Calculated properties

Calculations on a primary F recoil in AlF3 (aluminium trifluoride) (α-AlF3 structure, bonded to 2 Al, 176-atom cell at 0 K, kicked about 3° off the line of one of its bonds, towards that neighbour, 3° from pointing at a bonded neighbour, 124° from the c axis, on a line that passes 0.1 Å from the Al atom 1.8 Å ahead) with r²SCAN molecular dynamics yield a maximum displacement of the primary knock-on atom after a recoil of 61.6 eV of 1.01 Å. Calculations on a primary Si recoil in Si2N2O (disilicon dinitride oxide) (sinoite structure, axes c < b < a, bonded to 3 N and 1 O, 200-atom cell at 0 K, kicked about 3° off [100], 59° from pointing at a bonded neighbour, on a line that passes 1.5 Å from the N atom 0.9 Å ahead) with r²SCAN molecular dynamics yield a maximum displacement of the primary knock-on atom after a recoil of 11.9 eV of 1.96 Å, a maximum displacement of the primary knock-on atom after a recoil of 14.3 eV of 2.21 Å, a maximum displacement of the primary knock-on atom after a recoil of 17.2 eV of 2.53 Å, a maximum displacement of the primary knock-on atom after a recoil of 20.6 eV of 3.09 Å, a maximum displacement of the primary knock-on atom after a recoil of 24.8 eV of 3.94 Å and a maximum displacement of the primary knock-on atom after a recoil of 29.7 eV of 4.34 Å. With r²SCAN molecular dynamics, we obtain for a primary O recoil in InGaZnO4 (indium gallium zinc oxide) (layered, Ga/Zn-ordered structure, axes b < a < c, bonded to 1 Ga and 3 In, 182-atom cell at 0 K, kicked along [-1 0.49 -0.37], 60° from pointing at a bonded neighbour, on a line that passes 0.8 Å from the Zn atom 3.7 Å ahead) a maximum displacement of the primary knock-on atom after a recoil of 11.9 eV of 2.17 Å, a maximum displacement of the primary knock-on atom after a recoil of 14.3 eV of 2.41 Å, a maximum displacement of the primary knock-on atom after a recoil of 17.2 eV of 2.61 Å and a maximum displacement of the primary knock-on atom after a recoil of 18.8 eV of 2.75 Å. Calculations on a primary Ga recoil in GaN (gallium mononitride) in P63mc (wurtzite structure, bonded to 4 N, 192-atom cell at 0 K, kicked about 3° off the line of one of its bonds, towards that neighbour, 3° from pointing at a bonded neighbour, 108° from the c axis, on a line that passes 0.1 Å from the N atom 1.9 Å ahead) with r²SCAN molecular dynamics yield a maximum displacement of the primary knock-on atom after a recoil of 11.9 eV of 1.19 Å, a maximum displacement of the primary knock-on atom after a recoil of 14.3 eV of 1.34 Å, a maximum displacement of the primary knock-on atom after a recoil of 17.2 eV of 1.52 Å, a maximum displacement of the primary knock-on atom after a recoil of 20.6 eV of 1.74 Å, a maximum displacement of the primary knock-on atom after a recoil of 24.8 eV of 2.10 Å and a maximum displacement of the primary knock-on atom after a recoil of 27.1 eV of 3.47 Å.